formula	symmetry	theory	ΔEf [eV atom⁻¹]
MgGeAs2	I-42d	HSE06	-0.4